Calculated properties

Ba$_{2}$Hg$_{2}$PBiO (space group Cm, #8) by r2SCAN (remark: doubtful: the cells may differ in a second way, such as a distortion that only some of them made, so their differences needn't come from the stated change) → mean distance from the Hg site to its first shell of neighbours 2.518 Å